First-principles data

Nb2N (P-31m), Cl trapped at a vacancy of N, the lowest of the inequivalent N sites, Cl next to 6 Nb by r2SCAN meta-GGA -> vibrational energy ħω of Cl in the fixed host (lowest of three modes) 45 meV, vibrational energy ħω of Cl in the fixed host (middle of three modes) 45 meV, vibrational energy ħω of Cl in the fixed host (highest of three modes) 45 meV